With r2SCAN shifted to the HSE06 gap, we obtain for AgZnVO4 (I-4) a refractive index at 589 nm (across c) of 2.03 and a refractive index at 589 nm (along c) of 2.07.
With r2SCAN+rVV10 shifted to the HSE06 gap, we obtain for C4H13Na5O16P2 (C2/c) a refractive index at 589 nm (perpendicular to the bc plane) of 1.47, a refractive index at 589 nm (along c) of 1.55 and a refractive index at 589 nm (along b) of 1.55.
With r2SCAN shifted to the HSE06 gap, we obtain for NaAc(CN2)2 (I422) a refractive index at 589 nm (across c) of 2.13 and a refractive index at 589 nm (along c) of 1.80.
With r2SCAN shifted to the HSE06 gap, we obtain for Ca4Cu5O10 (Cmme) a refractive index at 589 nm (along a) of 2.50, a refractive index at 589 nm (along b) of 2.87 and a refractive index at 589 nm (along c) of 1.86.
With r2SCAN+U shifted to the HSE06 gap, we obtain for CaV2O4 (P1) a refractive index at 589 nm (at 29° from b) of 2.12, a refractive index at 589 nm (at 41° from a) of 2.14 and a refractive index at 589 nm (at 44° from c) of 2.20.
With r2SCAN shifted to the HSE06 gap, we obtain for Ba3ZnPtO6 (R-3c) a refractive index at 589 nm (across c) of 2.13 and a refractive index at 589 nm (along c) of 2.23.
Calculations on MgP2 (Pna21) with r2SCAN shifted to the HSE06 gap yield a refractive index at 589 nm (along a) of 2.75, a refractive index at 589 nm (along b) of 2.84 and a refractive index at 589 nm (along c) of 3.05.
With r2SCAN+rVV10 shifted to the HSE06 gap, we obtain for RbLiNpCl5 (C2/c) a refractive index at 589 nm (at 23° from c) of 1.64, a refractive index at 589 nm (at 43° from a) of 1.65 and a refractive index at 589 nm (along b) of 1.67.
Calculations on HfP2S8 (C2/m) with r2SCAN+rVV10 shifted to the HSE06 gap yield a refractive index at 589 nm (along b) of 2.36, a refractive index at 589 nm (at 37° from a) of 2.56 and a refractive index at 589 nm (at 42° from c) of 2.83.
Calculations on SrNiF6 (R-3m) with r2SCAN+U shifted to the HSE06 gap yield a refractive index at 589 nm (across c) of 1.77 and a refractive index at 589 nm (along c) of 1.85.
With r2SCAN+rVV10 shifted to the HSE06 gap, we obtain for K2Na3TlCl6 (C2/m) a refractive index at 589 nm (along b) of 1.71, a refractive index at 589 nm (at 52° from c) of 1.72 and a refractive index at 589 nm (at 37° from a) of 1.73.
Calculations on V4OF11 (P1) with r2SCAN+U shifted to the HSE06 gap yield a refractive index at 589 nm (at 25° from a) of 1.71, a refractive index at 589 nm (at 26° from b) of 1.74 and a refractive index at 589 nm (at 7° from c) of 2.07.